{"compound": "ScAg5", "space_group": "P-62m", "method": "r²SCAN", "K_0 [GPa]": 99}
{"compound": "chalcopyrite ZnSiP2", "method": "r2SCAN+rVV10", "density ρ [g/cc]": 3.44, "signed distance to the hull of all other phases (positive above) [meV per atom]": -161, "atomization energy per atom [eV atom⁻¹]": 3.79, "experiment": "density = 3.39 g/cm³ (X-ray)"}
{"compound": "SnCoPa", "space_group": "F-43m", "method": "r²SCAN", "density ρ [g/cc]": 10.63, "signed distance to the hull of all other phases (positive above) [meV per atom]": -58, "atomization energy per atom [eV atom⁻¹]": 5.18}
{"compound": "Ba2NdSbO6", "space_group": "R-3", "method": "HSE", "remark": "4f levels left out", "calculated smallest direct gap [eV]": 5.81, "calculated band gap with SOC [eV]": 5.73}
{"compound": "Ag3Nb4O12", "space_group": "R-3", "method": "r²SCAN", "area fraction of the dominant facet family in the Wulff shape [%]": 47, "elongation of the equilibrium morphology": 1, "formation energy E_f of 5 nm NPs [eV atom⁻¹]": -2.076}
{"compound": "CaPd4Al", "space_group": "I4/mmm", "system": "(118) surface", "method": "r²SCAN", "specific surface energy [J/m2]": 1.33}
{"compound": "Ru2Ba10O13", "space_group": "Cmmm", "method": "r²SCAN", "enthalpy of formation [eV atom⁻¹]": -2.46}
{"compound": "Cd2Ca3O5", "space_group": "Immm", "method": "HSE", "calculated VBM–CBM gap [eV]": 3.38}